Within HSE06, CuInTa2S4 (space group P3m1) is found to have a calculated energy band gap of 0.0 eV. Be3Nb2N4 (space group P6_3/mmc, #194) was studied in the study of doping limits (r2SCAN, against HSE06's band edges), where its p-type doping limit relative to the valence band maximum equals -0.49 eV and its E_CBM − E_pin for n-type doping equals 1.13 eV. Li12HgCd5S12 (space group Cmm2, #35) was studied in r2SCAN, where its high-frequency dielectric constant ε∞ (r2SCAN) equals 4.68. Co6Ta2O9(TeO3)2 (space group R32, #155) was studied in r2SCAN+U+rVV10, where its formation energy per atom equals -1.8 eV/atom. Li6YN3 (space group C2/m, #12) was studied in HSE06, where its net magnetic moment μ equals 0.0 Bohr magnetons per atom. Ni2Cu2Be3Si (space group Pn-3m, #224) was studied in r2SCAN, where its V/N equals 10 Å³ per atom. Within r2SCAN, NbVC2 (space group R-3m) is found to have a compression modulus of 283 GPa. Within r2SCAN, Sc2Pd6Be (space group Fm-3m, #225) is found to have a volumetric mass density of 9.00 g/cm^3, a decomposition energy (negative if stable) of -8 meV/atom, an energy of cohesion of 4.89 eV/atom and a density of states at the Fermi level of 0.14 per eV per atom. Within PBEsol, the (13-1) surface of Ta3AlSi5 (space group C2) is found to have a surface energy of 2.3 J/m². BiSc4IrSb4I30 (space group P1, #1) was studied in r2SCAN+rVV10, where its net magnetic moment μ equals 0.0 Bohr magnetons per atom. the (031) LiMg6InTe8 surface (space group Imm2, #44) was studied in r2SCAN+rVV10 (remark: may be polar), where its surface energy equals 0.5 J/m². Within r2SCAN, In8Ga6AlMoF32 (space group C2/m) (remark: the magnetic order is undecided) is found to have a net magnetic moment μ of 0.1 Bohr magnetons per atom. Within r2SCAN+rVV10, K3Li2Ag4Sb3S12 (space group I-4, #82) is found to have a decomposition energy (negative if stable) of 7 meV/atom. Within r2SCAN+rVV10, Pa2CF (space group R-3m, #166) is found to have a volumetric mass density of 12.80 g/cm^3, a decomposition energy (negative if stable) of 155 meV/atom, an energy of cohesion of 7.02 eV/atom and a density of states at the Fermi level of 0.96 per eV per atom. KWO3F (space group P-6) was studied in r2SCAN, where its volumetric mass density equals 5.01 g/cm^3 and its energy of cohesion equals 5.61 eV/atom. AgIn5Hf2(BO3)8 (space group R-3, #148) was studied in r2SCAN, where its compression modulus equals 141 GPa.